DFT results

Cu2AgSn intermetallic in P-6m2, No. 187 by PET-OMat-S (machine-learned potential) => K_0 81 GPa